Simulation summary

According to r2SCAN, a Mg–B defect pair (MgGa–BGa) in wurtzite gallium(III) nitride (charge -1, C1 symmetry, local vibrational mode: the 6th highest of 8, in a phonon gap) has a share of the mode's kinetic energy (on the defect's B) of 0.20, a share of the mode's kinetic energy (on an N 1.59 Å from the defect's B) of 0.20, a share of the mode's kinetic energy (on an N 1.69 Å from the defect's B) of 0.14, a share of the mode's kinetic energy (on an N 1.71 Å from the defect's B) of 0.12, a share of the mode's kinetic energy (on an N 1.67 Å from the defect's B) of 0.11 and a share of the mode's kinetic energy (on a nearby Mg) of 0.03.
At the r2SCAN level, a H–H defect pair (H_i–H_i) in cuprite dicopper oxide (charge 0, C1 symmetry, local vibrational mode: the highest of 6 found about its light atoms, mainly a stretch of O-H) (remark: the structure may be metastable in r2SCAN; the defect has a further local mode, which wasn't calculated) shows a share of the mode's kinetic energy (on the defect's H nearest to O) of 0.94, a share of the mode's kinetic energy (on an O 0.98 Å from the defect's H) of 0.06 and an angle of the motion from a ⟨111⟩ direction (for the defect's H nearest to O) of 9 degrees.
At the r2SCAN level, a H–vacancy defect pair (H_i–Vac_C) in 4H-silicon carbide (4H polytype, charge 0, Cs symmetry, local vibrational mode: the highest of 2, mainly a stretch of Si-H) shows a share of the mode's kinetic energy (on the defect's H) of 0.95, a share of the mode's kinetic energy (on a Si 1.59 Å from the defect's H) of 0.02 and an angle of the motion from the c axis (for the defect's H) of 10 degrees.
According to r2SCAN, B on Be's site next to interstitial H in wurtzite BeO (P63mc) (charge -2, C1 symmetry, local vibrational mode: the 3rd highest of 3, a bend or wag of H across its bond to B) has a share of the mode's kinetic energy (on the defect's H) of 0.80, a share of the mode's kinetic energy (on the defect's B) of 0.04, a share of the mode's kinetic energy (on an O 1.57 Å from the defect's B) of 0.04, a share of the mode's kinetic energy (on an O 1.58 Å from the defect's B) of 0.03 and an angle of the motion from the c axis (for the defect's H) of 44 degrees.